Simulation summary

one-shot HSE06 on r2SCAN+rVV10 orbitals and geometries run on unsupported 6-cation-layer (001) slab cleaved from ferroelectric o-Hf0.5Zr0.5O2 (Pca21), polar axis c, Hf and Zr in alternate planes, with 1 × (O replaced by N on the positive face and O replaced by F on the negative face) per 26 Å² cell (remark: this method missed its lab check; the k-mesh can miss a band edge) finished: ionisation energy (from the bulk band edge, polarization's positive face) = 8.85 eV, ionisation energy (from the bulk band edge, polarization's negative face) = 8.40 eV
HSE06 on r2SCAN+rVV10 geometries run on unsupported 6-cation-layer (100) slab cleaved from ferroelectric o-ZrO2 (Pca21), polar axis c, 1×2 cell, bare (remark: this method missed its lab check; the k-mesh can miss a band edge) finished: ionisation energy (from the bulk band edge, mean of both faces) = 8.53 eV
HSE06 on r2SCAN+rVV10 geometries run on m-HfO2 (001) slab in vacuum (P21/c, 6 cation layers), with 2 HF taken up on each face per 26 Å² cell (remark: not checked against measurements; sensitive to the arrangement of H; the k-mesh can miss a band edge) finished: ionisation energy (face with the higher vacuum level) = 8.80 eV, ionisation energy (face with the lower vacuum level) = 8.20 eV, electron affinity (face with the higher vacuum level) = 3.02 eV, electron affinity (face with the lower vacuum level) = 2.43 eV, calculated band gap (counting any surface states) = 5.8 eV